At the r²SCAN level, ordered In<sub>0.8</sub>Ga<sub>0.2</sub>P<sub>0.2</sub>As<sub>0.8</sub> (Imm2) (-2.4% strain applied along the [010] axis) shows a length of lattice vector a of 4.220 Å, a b-axis length of 4.126 Å, a c-axis lattice parameter of 30.33 Å, a theoretical density of 5.406 g/cc, an average nearest-neighbor distance of 2.560 Å and a distance from indium to the closest atom in its first coordination shell of 2.557 Å.

At the HSE06 level, MoLi<sub>2</sub>NaF<sub>6</sub> (R-3) (-1.5% strain applied along the [0001] axis) shows a length of lattice vector a of 5.345 Å, a c-axis lattice parameter of 14.69 Å, a theoretical density of 3.383 g/cc, an average nearest-neighbor distance of 1.931 Å, a distance from fluorine to the closest atom in its first coordination shell of 1.872 Å and a longest F–X distance (X = first-shell neighbor) of 2.417 Å.